Computed values

compound; space group; case; functional; remark; surface energy [J/m2]; expt.
Rb8C2I3Br3; R-3m, No. 166; (0001) slab; DFT-r2SCAN; -; 0.16; -
Mn4VB3; I4/mcm, No. 140; (001) slab; DFT-r2SCAN; -; 2.32; -
KSbTeSe; P21/c, No. 14; (100) slab; r²SCAN+rVV10; -; 0.16; -
NbSc4S8; R-3m, No. 166; (01-15) slab; DFT-r2SCAN; -; 0.44; -
MnCa2BaPHF4; R3m, No. 160; (01-18) slab; DFT-r2SCAN; -; 0.72; -
MnCr2; P-3m1, No. 164; (10-10) slab; r²SCAN+rVV10; -; 2.22; -
V3BO; Cmcm; (130) surface; DFT-r2SCAN; -; 2.05; -
GaGe2As; I-42d, No. 122; (116) slab; r²SCAN+rVV10; -; 0.93; -
Cs4PtN6; I-42d, No. 122; (101) slab; r²SCAN+rVV10; perhaps lowered by a distortion; 0.31; -
Sn3InSb; R-3m, No. 166; (10-11) slab; r²SCAN+rVV10; -; 0.69; -
TaMn2Ba4SbO11F; Cm, No. 8; (20-3) slab; DFT-r2SCAN; may be polar; 0.97; -
α-ferric oxide; -; (11-20) slab; r²SCAN+U; -; 1.51; Fe2O3 (haematite, R-3c): mean surface energy = 1.357 J/m² (surface free energy in vacuo)
CdBr2Cl3; P1, No. 1; (012) slab; r²SCAN+rVV10; may be polar; 0.21; -
AlMn3Ti2; P63/mmc, No. 194; (0001) slab, no spin; DFT-PBEsol; -; 2.74; -
Al2GeS; I-42d, No. 122; (102) slab; DFT-r2SCAN; -; 0.82; -
AlCo2Mn5; P4/nmm, No. 129; (100) slab; DFT-r2SCAN; -; 2.04; -
Al2IrOs3Ta2; Pn-3m, No. 224; (211) slab; DFT-r2SCAN; -; 2.81; -
Sc4Ba3O9; P-31c, No. 163; (10-12) slab, another cut; DFT-r2SCAN; -; 1.24; -
Al2Mn2O7; P-1, No. 2; (010) slab; DFT-r2SCAN; -; 1.55; -
FeF3; P21/m; (100) surface; r²SCAN+U; may be polar; 1.28; -
AlTaO4 (aluminum tantalate); Pbcn, No. 60; (111) slab; DFT-r2SCAN; -; 1.48; -
Zr3Ti3Cr6Ge5Si; P-62m; (10-13) surface; DFT-r2SCAN; -; 2.14; -
NiFe2; Pnma, No. 62; (012) slab; DFT-r2SCAN; -; 2.46; -
GaSe (gallium selenide); I-4, No. 82; (111) slab; r²SCAN+rVV10; may be polar; 0.54; -